Calculated properties

Calculations on YPd2B2C (space group I4/mmm) with GGA-PBEsol yield a density of states within about 0.2 eV of the Fermi level of 0.430 states/eV per atom, a Drude plasma energy (mean over directions) of 5.050 eV, a Drude plasma energy (in the basal plane) of 4.927 eV, a Drude plasma energy (along c) of 5.289 eV, a resistivity times mean free path, ρλ (mean over directions) of 10.40 10⁻¹⁶ Ω m² and a resistivity times mean free path, ρλ (in the basal plane) of 10.79 10⁻¹⁶ Ω m².

With GGA-PBEsol, we obtain for cubic AlLi2Rh (space group No. 216) a density of states within about 0.2 eV of the Fermi level of 0.328 states/eV per atom and a mean Fermi velocity of 7.884 10⁵ m/s.

Calculations on tetragonal Ga2Zr3 (space group No. 127) with GGA-PBEsol yield a density of states within about 0.2 eV of the Fermi level of 1.108 states/eV per atom.

Calculations on monoclinic Al4Ni3 (space group No. 12) with r2SCAN meta-GGA yield a density of states within about 0.2 eV of the Fermi level of 0.470 states/eV per atom.

With DFT-LDA, we obtain for trigonal MoN3TiV (space group No. 156) a density of states within about 0.2 eV of the Fermi level of 0.533 states/eV per atom.

Calculations on tetragonal Fe6GaSi (space group No. 123) (P = 10 GPa) with GGA-PBE yield a density of states within about 0.2 eV of the Fermi level of 0.606 states/eV per atom, a spin polarisation near the Fermi level of -37.59 % and a largest spin moment on one atom of 2.281 μB.

With GGA-PBEsol, we obtain for Co2NiSn (space group Fm-3m) a density of states within about 0.2 eV of the Fermi level of 1.396 states/eV per atom, a mean Fermi velocity of 2.201 10⁵ m/s, a spin polarisation near the Fermi level of -64.11 % and a largest spin moment on one atom of 1.061 μB.

Calculations on Cd (space group Fm-3m) (at 8 GPa) with rSCAN yield a density of states within about 0.2 eV of the Fermi level of 0.345 states/eV per atom.